Computed values

| crystal | symmetry | system | functional | remark | result |
|---|---|---|---|---|---|
| tetragonal PdIn2 | I4/mcm | - | PBEsol | without LO-TO splitting | highest zone-center phonon frequency 207 cm⁻¹ |
| V3PtN | Pm-3m | - | LDA | - | Poisson's ratio (Hill average) 0.283; longitudinal speed of sound in a polycrystal 6.771 km/s; transverse speed of sound in a polycrystal 3.723 km/s; elastic Debye temperature 547.3 K |
| monoclinic CsLiCdO2 | C2/m | - | HSE06 | without LO-TO splitting | highest zone-center phonon frequency 502 cm⁻¹ |
| cubic ZrCuIn | F-43m | - | LDA | - | bulk modulus 122 GPa |
| triclinic CuAg3Si2Se6 | P1 | - | HSE06 | - | mean distance from Ag to its 4 nearest neighbours 2.669 Å |
| beta-CuAlO2 | - | - | LDA | doubtful: it includes the strain energy of another functional's geometry | formation energy -2.2 eV per atom |
| hexagonal V4AlC2P | P-6m2 | - | PBEsol | - | volume 11 Å³ per atom |
| rhombohedral MoGeO2 | R-3m | - | HSE06 | - | elastic constant C33 426.4 GPa; elastic constant C44 57.15 GPa; Poisson's ratio (Hill average) 0.265; longitudinal speed of sound in a polycrystal 6.288 km/s; transverse speed of sound in a polycrystal 3.558 km/s; elastic Debye temperature 520.4 K |
| Mg4IrRhGe2 | P-6m2 | - | MACE-MPA-0 (machine-learned potential) | - | bulk modulus 95 GPa |
| L12 Pt3Cu | Pm-3m | - | optPBE-vdW | doubtful | density of states within about 0.4 eV of the Fermi level 0.894 states/eV per atom |
| trigonal Zr3Hf2NbN6 | P3m1 | - | PBEsol | - | calculated band gap 0.0 eV |
| tetragonal BaIrGe | P4/nmm | biaxial ε∥ = +1.5%, (001) plane | r²SCAN | doubtful: it relaxed to a cell whose proportions differ from the given one's by over 8% | density of states within about 0.2 eV of the Fermi level 0.657 states/eV per atom; energy relative to the unstrained cell 5.452 meV/atom; mean in-plane stress, positive in tension 1.925 GPa |
| monoclinic LiAs3O8 | C2/m | - | PBEsol | - | shear modulus (Hill average) 26.55 GPa; Young's modulus (Hill average) 64.58 GPa; Poisson's ratio (Hill average) 0.216; longitudinal speed of sound in a polycrystal 4.237 km/s; transverse speed of sound in a polycrystal 2.550 km/s; elastic Debye temperature 364.8 K |
| orthorhombic AlBNP | Pmm2 | +2.4% uniaxial strain parallel to [001] | r²SCAN | - | longest distance from Al to its first shell of neighbours 1.917 Å; mean transverse strain -0.660 % |
| rhombohedral ordered Mg0.2Hg0.6Zn0.2Te | R3m | at 6 GPa | r²SCAN+D3(BJ)-ATM | - | calculated smallest direct gap 0.510 eV |
| double perovskite Sr2AlNbO6 | - | - | DD-r²SCANH+SOC | - | calculated band gap 5.4 eV |